DFT results

compound; system; method; remark; log10 of the equilibrium fractional coverage by the intact molecule, ignoring reactions (250 °C)
clean (0001) surface of ruthenium; "tetrakis(tert-butoxo)hafnium adsorbed on a full inhibitor layer of butanethiol (bound by BuSH → C4H9S* + ½ H2; 5.7 per nm²), at a gas pressure of 10 Pa, in a 1.57 nm² simulation cell"; transition-state theory on r²SCAN+rVV10; "not checked against measurements; with estimated vibrations"; -10.3
amorphous SiO2 with 4.1 OH/nm²; "(cyclopentadienyl)tris(dimethylamido)hafnium adsorbed on a full inhibitor layer of (dimethylamino)trimethylsilane (bound by SiMe3(NMe2) + H* → SiC3H9* + C2H7N; 2.8 per nm²), at a gas pressure of 10 Pa, in a 1.45 nm² simulation cell"; transition-state theory on optB88-vdW//r²SCAN+rVV10; "not checked against measurements; one patch of a glass that a learned potential made; the slab has a lower form; with estimated vibrations"; -7.2
clean (110) surface of tungsten; "H2O adsorbed on a full inhibitor layer of chlorotrimethylsilane (bound by SiMe3Cl → SiC3H9* + Cl*; 2.0 per nm²), at a gas pressure of 10 Pa, in a 1.48 nm² simulation cell"; transition-state theory on r²SCAN+rVV10; "this method missed its lab check on layers' densities and losses; includes a rearrangement of the surface"; -6.3
non-crystalline Si3N4 with 4.3 surface NH2 and 4.3 surface NH per square nanometer; "bis(ethylcyclopentadienyl)ruthenium adsorbed on a full inhibitor layer of CF3COOH (bound by CF3COOH + NH2* → C2O2F3* + NH3; 3.4 per nm²), at a gas pressure of 10 Pa, in a 1.16 nm² simulation cell"; transition-state theory on r²SCAN+rVV10; "not checked against measurements; one patch of a glass that a learned potential made; the slab has a lower form; with estimated vibrations"; -7.6
bare TiN(100); "(2,4-dimethylpentadienyl)(ethylcyclopentadienyl)ruthenium adsorbed on a full inhibitor layer of acetic acid (bound by AcOH → C2H3O2* + ½ H2; 5.6 per nm²), less one molecule per cell,, 1.78 nm² cell, gas at 10 Pa"; transition-state theory on rev-vdW-DF2//r²SCAN+rVV10; "not checked against measurements; with estimated vibrations"; -6.1
bare Cu(111); "dichlorobis(cyclopentadienyl)hafnium adsorbed on a full inhibitor layer of aniline (bound by aniline → C6H6N* + ½ H2; 5.4 per nm²), less one molecule per cell,, 1.48 nm² cell, gas at 10 Pa"; transition-state theory on optB88-vdW//r²SCAN+rVV10; "not checked against measurements; with estimated vibrations"; -6.6
amorphous HfO2 with 6.7 OH per nm²; "HfCl4 adsorbed on a full inhibitor layer of bis(dimethylamino)dimethylsilane (bound by SiMe2(NMe2)2 + H* → SiC4H12N* + C2H7N; 1.7 per nm²), less one molecule per cell,, 1.19 nm² cell, gas at 10 Pa"; transition-state theory on HSE06-D3(BJ)//r²SCAN+rVV10; "not checked against measurements; one patch of a glass that a learned potential made; with estimated vibrations"; 0.0
a-Al2O3 with 7.2 OH groups per nm² after chemisorption of Ru(DMBD)(CO)3 as Ru(DMBD)(CO)2* with loss of CO; H2 adsorbed, at a gas pressure of 10 Pa, in a 1.11 nm² simulation cell; transition-state theory on rev-vdW-DF2//r²SCAN+rVV10; "not checked against measurements; one patch of a glass that a learned potential made; the slab has a lower form"; -7.2
Si(100)-(2×1), with one Cl on each dimer atom; butanethiol adsorbed, 1.18 nm² cell, gas at 10 Pa; transition-state theory on r²SCAN+rVV10; not checked against measurements; -9.7